{"formula": "NbWS₃Se", "sg": "P3m1, No. 156", "case": "neutral Wᵢ center, 24-atom supercell, elemental reference states", "xc": "PET-OMAD-S (machine-learned potential)", "remark": "doubtful: it includes the strain energy of another functional's geometry", "defect formation enthalpy ΔH_f [eV]": 0.34}
{"formula": "Au₃Ag", "sg": "R3̄m, No. 166", "case": "neutral V_Au center (site 1 of 4), supercell size: 32 atoms, chemical potential limit: Au-rich", "xc": "DFT-PBE", "remark": "doubtful: it includes the strain energy of another functional's geometry", "defect formation enthalpy ΔH_f [eV]": 0.44}
{"formula": "HfZrTiGeO8", "sg": "I-4", "case": "neutral O interstitial, 24-atom cell, from the pure elements", "xc": "DFT-PBE", "remark": "doubtful: it includes the strain energy of another functional's geometry", "defect formation enthalpy ΔH_f [eV]": 2.52}
{"formula": "Hf₄TiC₂N₃", "sg": "Cm, No. 8", "case": "neutral Ti_Hf center (site 3 of 4), 30-atom supercell, elemental reference states", "xc": "SevenNet-0 (machine-learned potential)", "defect formation enthalpy ΔH_f [eV]": 0.23}
{"formula": "Sn₂GeSeTe₂", "sg": "P3m1, No. 156", "case": "neutral Seᵢ center, 24-atom supercell, elemental reference states", "xc": "PET-MAD-S 1.6 (machine-learned potential)", "defect formation enthalpy ΔH_f [eV]": 1.14}
{"formula": "NaZnAs", "sg": "P4/nmm, No. 129", "case": "neutral V_Zn center, biaxially strained by +2.25% in the (001) plane, supercell of 24 atoms, pure-element chemical potentials", "xc": "PET-OMat-S (machine-learned potential)", "defect formation enthalpy ΔH_f [eV]": 1.25}
{"formula": "ordered Sc₀.₅Al₀.₅N", "sg": "R3̄m, No. 166", "case": "neutral V_Sc center, +2% biaxial strain in the (0001) plane (cubic {111}), 32-atom supercell, referenced to the pure elements", "xc": "DFT-r2SCAN", "remark": "doubtful: it includes the strain energy of another functional's geometry", "defect formation enthalpy ΔH_f [eV]": 9.68}
{"formula": "MgZn2O3", "sg": "P21", "case": "neutral Zn vacancy (site 1 of 2), 24-atom cell, from the pure elements", "xc": "PET-OMat-S (machine-learned potential)", "defect formation enthalpy ΔH_f [eV]": 5.59}
{"formula": "Ta₂NbC₃", "sg": "P3̄m1, No. 164", "case": "neutral V_C center (next to 6 Ta), 24-atom supercell, elemental reference states", "xc": "DFT-PBEsol", "defect formation enthalpy ΔH_f [eV]": 0.69}
{"formula": "YInO₃", "sg": "R32, No. 155", "case": "neutral V_O center (site 2 of 2), 30-atom supercell, elemental reference states", "xc": "TPSS", "remark": "doubtful: it includes the strain energy of another functional's geometry", "defect formation enthalpy ΔH_f [eV]": 4.29}
{"formula": "Zr₂CN", "sg": "P4/nmm, No. 129", "case": "neutral Cᵢ center, 32-atom supercell, elemental reference states", "xc": "PET-MAD-S 1.6 (machine-learned potential)", "defect formation enthalpy ΔH_f [eV]": 3.99}
{"formula": "Ba₃Si₄", "sg": "P4₂/mnm, No. 136", "case": "neutral Baᵢ center, supercell size: 28 atoms, chemical potential limit: Ba-rich", "xc": "PET-MAD-S 1.6 (machine-learned potential)", "defect formation enthalpy ΔH_f [eV]": 2.07}